Calculated properties

| Crystal | Symmetry | Method | Energy of formation [eV/atom] |
|---|---|---|---|
| Mn8Ni9Al18Bi | C2/m | DFT-r2SCAN | -0.40 |